Simulation summary

According to r2SCAN, a Ga vacancy near the interface of pseudomorphic Al0.5Ga0.5N on GaN(0001) (3.6 Å into the GaN from interface 1, the Ga face, (0001), of GaN against Al0.5Ga0.5N, at a site bonded to 4 N) (remark: one site in one model; one charge is only metastable; the defect moves or rebonds away from this site; includes a wider rearrangement of the stack; the same calculation in HSE06 missed its lab check) has an ε(+4/+3) − E_VBM, GaN of -0.42 eV.